First-principles data

r²SCAN+rVV10 gives a neutral Al atom on C's site in C(001)-(2×1):H (slab model with a 1.01 nm² lateral cell) (remark: this method missed its lab check; includes a rearrangement of the surface) a ΔE_seg (L9 → L1, surface layer), <0 favourable of -5.37 eV and a ΔE_seg (L9 → L3, sub-dimer-row site), <0 favourable of -0.75 eV.
RPBE//r²SCAN+rVV10 predicts that a neutral Sn atom on C's site in C(001)-(2×1):H (slab model with a 1.01 nm² lateral cell) (remark: r2SCAN+rVV10 missed its lab check; includes a rearrangement of the surface) has a ΔE_seg (L9 → L1, surface layer), <0 favourable of -9.62 eV, an E_seg, 9th → 2nd layer (negative if favorable) of -6.39 eV, an energy of the atom in the third layer between the dimer rows relative to the ninth layer of -3.62 eV, a ΔE_seg (L9 → L3, sub-dimer-row site), <0 favourable of -0.70 eV, an energy change on moving the atom from the ninth to the fourth layer, between dimer rows of -2.21 eV and a fourth-layer segregation energy under a dimer row, referenced to the ninth layer, negative if favourable of 1.26 eV.
RPBE//r²SCAN+rVV10 gives a neutral N atom on Ge's site in clean Ge(001)-2×1 (1.28 nm² cell) (remark: r2SCAN+rVV10 missed its lab check) a ΔE_seg (L9 → L1, surface layer), <0 favourable of -1.60 eV, an E_seg, 9th → 2nd layer (negative if favorable) of -0.92 eV, a ΔE_seg (L9 → L3, sub-dimer-row site), <0 favourable of -1.12 eV, an energy change on moving the atom from the ninth to the fourth layer, between dimer rows of 0.04 eV, a fourth-layer segregation energy under a dimer row, referenced to the ninth layer, negative if favourable of -0.78 eV and a segregation energy from the ninth to the sixth atomic layer, negative if favourable of -0.11 eV.
HSE06-D3(BJ)//r²SCAN+rVV10 gives a neutral Ga atom on Si's site in H-covered Si(001)-2×1, strained by −3.0% in its plane (2.22 nm² cell) (remark: r2SCAN+rVV10 missed its lab check; its electronic state is in doubt) a segregation energy from the ninth atomic layer to the top atomic layer (negative if favourable) of -0.08 eV, an energy to move the atom from the ninth to the second atomic layer, negative if favourable of 0.01 eV, a third-layer between-row segregation energy relative to the ninth layer, negative if favourable of -0.18 eV, a segregation energy L9 → L3 (under a dimer row), negative if segregation is favoured of 0.15 eV, an E_seg(9→4, between dimer rows), negative if favourable of -0.10 eV and a segregation energy, ninth to fourth atomic layer beneath a dimer row, negative values favorable of 0.17 eV.
r²SCAN+rVV10 predicts that a neutral Te atom on Si's site in clean Si(001)-2×1, strained by −3.0% in its plane (2.22 nm² cell) (remark: this method missed its lab check; includes a rearrangement of the surface; may include the trapping of the dopant's carrier) has a ΔE_seg (L9 → L1, surface layer), <0 favourable of -3.61 eV, a ΔE_seg (L9 → L3, sub-dimer-row site), <0 favourable of -1.06 eV and a fourth-layer segregation energy under a dimer row, referenced to the ninth layer, negative if favourable of -1.23 eV.